formula	space group	case	method	remark	result
barium molybdenum oxide (BaMo2O6)	#162	-	PBEsol+DMFT	-	computed energy band gap 0.00 eV
ScAuIn5 intermetallic	#123	In_Au^{0} center, 28-atom host supercell	r2SCAN+SOC	-	N(E) within ~0.4 eV of EF 0.413 states/eV per atom
BaPtAl2 intermetallic	#63	(001) slab, d_slab = 3.7 Å	rMS-RPBEl	-	work function φ 3.13 eV
Al7P3As4	#160	As_Al^{0} center (site 1 of 7), 42 atoms per supercell, pure elements as reference	rMS-RPBEl	doubtful: it includes the strain energy of another functional's geometry	defect formation energy 2.70 eV
K2CdGeSe4(100) surface	#121	d_slab = 7.9 Å	hybrid DFT (HSE06)	-	ionization potential 6.39 eV
K2Ca2PAs	P4mm	Ge substituting for As, 1 in 4	hybrid DFT (HSE06)	doubtful: it includes the strain energy of another functional's geometry	ΔE_sub 2.73 eV
BaB2PbO6	#148	P_O center, 1-in-24 replacement	r2SCAN+rVV10	-	total spin magnetic moment of the cell 1 Bohr magnetons; maximum local spin moment 0.330 Bohr magnetons
NiNb2S4Se2	#12	2D sheet, 1-layer-thick film	rVV10	-	computed energy band gap 0.00 eV
zirconium vanadium antimonide (Zr6VSb2)	#157	Si_Sb center, 1-in-6 replacement	HSE03	-	N(E) within ~0.4 eV of EF 0.691 states/eV per atom
cadmium mercury telluride (Cd2HgTe3)	#44	(100) slab, d_slab = 9.2 Å	hybrid DFT (HSE06)	-	average nearest-neighbour interatomic distance 2.784 Å; slab thickness between the outermost nuclei 7.448 Å; minimum nearest-neighbour distance 2.777 Å
MoFe2Pt3 intermetallic	#123	-	PBEsol+DMFT	-	largest paramagnetic-state d-shell local moment at long times 2.563 Bohr magnetons; maximum short-time (τ = 0) d-shell moment 2.792 Bohr magnetons
ordered Hf0.25Zr0.5Ti0.25S2	#6	2D sheet, 2-layer	PET-MAD-S 1.6+D3(BJ) (machine-learned potential)	-	energy of cleavage 0.39 J/m2